Calculated properties

* HfNi₄Sn (F4̄3m): HSE06 computed band gap 0.00 eV
* Sr₂Ni₉Ge (Cmmm): HSE06 computed band gap 0.00 eV
* Ba₂Sr₂Bi₂S (I4/mmm): HSE06 computed band gap 1.07 eV
* Na₂BaMnCl₈ (P2/m): HSE06 computed band gap 1.64 eV
* C₁₈H₁₅NO₂ (P1̄): r2SCAN+rVV10 computed band gap 3.17 eV
* Zr6CI14 (Cmce): HSE06 computed band gap 1.29 eV
* Tl₄Nd₃BiS₈ (R3̄m): HSE06 (remark: 4f levels left out) computed band gap 1.66 eV
* Ti₄Nb₂Mo (P1̄): r²SCAN computed band gap 0.00 eV
* MgGeIrO6 (P-31c): HSE06 computed band gap 1.55 eV
* cadmium(II) oxide (CdO) (Pm3̄n): HSE06 computed band gap 1.56 eV [lab value: CdO (Fm-3m): optical gap = 2.5 eV]
* SrMgCo(PO₄)₂ (P1̄): HSE06 computed band gap 4.83 eV
* ordered Cs₀.₅Rb₁.₅InBr₃ (C2/m): HSE06 computed band gap 3.82 eV
* CoTaWO₆ (P4₂nm): HSE06 computed band gap 1.64 eV
* MgPa₂S₅ (Pbam): HSE06 computed band gap 0.67 eV
* Ti₃Te₄ (P6₃/m): HSE06 computed band gap 0.00 eV
* La₄Ge₂C (Cmce): HSE06 computed band gap 0.00 eV
* MnV₃O₉ (C2/c): HSE06 computed band gap 2.66 eV
* Co₂TaAl (P4/mmm): r²SCAN computed band gap 0.00 eV
* La₂NiOsO₆ (R3̄): HSE06 computed band gap 1.73 eV
* CaAg2US4 (Cm): HSE06 computed band gap 1.66 eV
* Na4EuGe2S6 (C2): HSE06 computed band gap 2.52 eV [lab value: Na4EuGe2S6 (monoclinic): band gap = 2.15 eV]
* Ca₃Al₂Ge₃ (Cmcm): HSE06 computed band gap 0.00 eV
* K₄Y₃MnTe₈ (R3̄m): r2SCAN+rVV10 computed band gap 0.00 eV
* GaCl2F (Pnna): HSE06 computed band gap 5.37 eV